r2SCAN predicts that a defect pair of the Hf vacancy and Si at the Hf position (VHf–SiHf) in ferroelectric orthorhombic hafnium oxide (charge -4, C1 symmetry, local vibrational mode: the 3rd highest of 3, mostly of atoms other than the defect's Si) (remark: its lab check passed, but had no case like this; may lie within the host's longitudinal optical band) has an isotope shift of the harmonic wavenumber (³⁰Si in place of ²⁸Si at the defect's Si) of -2.6 cm-1 and an isotope shift of the harmonic wavenumber (¹⁸O in place of ¹⁶O at an O 1.66 Å from the defect's Si) of -18.6 cm-1.

r2SCAN predicts that a defect pair of Y at the Zr position and C at the O position (YZr–CO) in m-zirconia (charge +2, at a 3-fold site of O, C1 symmetry, local vibrational mode: the highest of 2, mainly a stretch of O-C) (remark: its lab check passed, but had no case like this) has an isotope shift of the harmonic wavenumber (¹³C in place of ¹²C at the defect's C) of -25.6 cm-1 and an isotope shift of the harmonic wavenumber (¹⁸O in place of ¹⁶O at an O 1.37 Å from the defect's C) of -20.3 cm-1.

r2SCAN gives interstitial O next to interstitial O in zinc-blende SiGe (F-43m) (an ordered alloy, charge 0, Cs symmetry, local vibrational mode: the 6th highest of 7, in a phonon gap) (remark: its lab check passed, but had no case like this) an isotope shift of the harmonic wavenumber (¹⁸O in place of ¹⁶O at both of the defect's O) of -7.1 cm-1 and an isotope shift of the harmonic wavenumber (³⁰Si in place of ²⁸Si at a Si 1.61 Å from the defect's O) of -3.5 cm-1.

r2SCAN predicts that a defect pair of the Ga vacancy and Si at the Ga position (VGa–SiGa) in hexagonal gallium nitride (charge -1, C1 symmetry, local vibrational mode: the 4th highest of 6 found about its light atoms, in a phonon gap) (remark: its lab check passed, but had no case like this; the defect has a further local mode, which wasn't calculated) has an isotope shift of the harmonic wavenumber (³⁰Si in place of ²⁸Si at the defect's Si) of -3.4 cm-1 and an isotope shift of the harmonic wavenumber (¹⁵N in place of ¹⁴N at an N 1.69 Å from the defect's Si) of -5.3 cm-1.

r2SCAN gives N on S's site next to Ta on W's site in 2H-WS2 (P63/mmc) (2H polytype, at the measured lattice, charge -1, Cs symmetry, local vibrational mode: the 2nd highest of 4, mainly a stretch of Ta-N) an isotope shift of the harmonic wavenumber (¹⁵N in place of ¹⁴N at the defect's N) of -19.5 cm-1.

r2SCAN gives a defect pair of the O self-interstitial and Ge at the Ga position (O_i–Ge_Ga) in monoclinic gallium oxide (charge +1, at a 6-fold site of Ga and a 3-fold site of O, C1 symmetry, local vibrational mode: the only one, mainly a stretch of O-O) (remark: its lab check passed, but had no case like this) an isotope shift of the harmonic wavenumber (¹⁸O in place of ¹⁶O at the defect's O) of -31.6 cm-1 and an isotope shift of the harmonic wavenumber (¹⁸O in place of ¹⁶O at an O 1.43 Å from the defect's O) of -26.2 cm-1.

r2SCAN gives a defect pair of N in an interstitial position and P at the Si position (N_i–P_Si) in 4H-silicon carbide (4H polytype, charge +1, C1 symmetry, local vibrational mode: the 3rd highest of 4) (remark: may lie within the host's longitudinal optical band) an isotope shift of the harmonic wavenumber (¹⁵N in place of ¹⁴N at the defect's N) of -24.0 cm-1.

r2SCAN predicts that a defect pair of O at the Se position and Cl at the Se position (OSe–ClSe) in 2H-tungsten diselenide (2H polytype, at the measured lattice, charge +1, C3v symmetry, local vibrational mode: the highest of 4) has an isotope shift of the harmonic wavenumber (¹⁸O in place of ¹⁶O at the defect's O) of -26.8 cm-1 and an isotope shift of the harmonic wavenumber (³⁷Cl in place of ³⁵Cl at the defect's Cl) of -0.7 cm-1.

r2SCAN gives a defect pair of the Ga vacancy and N at the P position (VGa–NP) in 3C-gallium phosphide (charge -3, C3v symmetry, local vibrational mode: the 2nd highest of 2, in a phonon gap) (remark: its lab check passed, but had no case like this) an isotope shift of the harmonic wavenumber (¹⁵N in place of ¹⁴N at the defect's N) of -2.5 cm-1.

r2SCAN predicts that a defect pair of Sr at the La position and Si at the La position (SrLa–SiLa) in hexagonal lanthanum oxide (charge 0, C1 but nearly Cs symmetry, local vibrational mode: the 4th highest of 4) (remark: its lab check passed, but had no case like this) has an isotope shift of the harmonic wavenumber (³⁰Si in place of ²⁸Si at the defect's Si) of -6.8 cm-1.

r2SCAN gives a defect pair of S at the As position and N at the As position (SAs–NAs) in zinc blende gallium arsenide (charge +1, Cs symmetry, local vibrational mode: the 2nd highest of 3) (remark: the cell may be too small) an isotope shift of the harmonic wavenumber (¹⁵N in place of ¹⁴N at the defect's N) of -14.2 cm-1.

r2SCAN predicts that N on P's site next to O on P's site in zinc-blende InP (F-43m) (charge -1, C1 but nearly Cs symmetry, local vibrational mode: the highest of 5, mainly a stretch of In-N) has an isotope shift of the harmonic wavenumber (¹⁵N in place of ¹⁴N at the defect's N) of -15.4 cm-1.

r2SCAN predicts that B on Mg's site next to Sc on Mg's site in MgO (Fm-3m) (charge +2, Cs symmetry, local vibrational mode: the 4th highest of 4) (remark: its lab check passed, but had no case like this) has an isotope shift of the harmonic wavenumber (¹⁰B in place of ¹¹B at the defect's B) of 21.2 cm-1.

r2SCAN gives a defect pair of the Zn vacancy and N at the O position (VZn–NO) in B4 zinc oxide (charge -2, Cs symmetry, local vibrational mode: the highest of 3) (remark: its lab check passed, but had no case like this) an isotope shift of the harmonic wavenumber (¹⁵N in place of ¹⁴N at the defect's N) of -19.1 cm-1.

r2SCAN gives a defect pair of H in an interstitial position and the Ca vacancy (H_i–V_Ca) in α-calcium fluoride (charge -1, C2v symmetry, local vibrational mode: the 2nd highest of 4, an asymmetric F-H-F stretch) an isotope shift of the harmonic wavenumber (D in place of the defect's H) of -347.1 cm-1 and a harmonic H/D wavenumber ratio (D in place of the defect's H) of 1.379.

r2SCAN predicts that a defect pair of H in an interstitial position and Hf at the Al position (H_i–Hf_Al) in theta-alumina (charge -2, Cs symmetry, local vibrational mode: the 2nd highest of 3) has an isotope shift of the harmonic wavenumber (D in place of the defect's H) of -415.3 cm-1 and a harmonic H/D wavenumber ratio (D in place of the defect's H) of 1.384.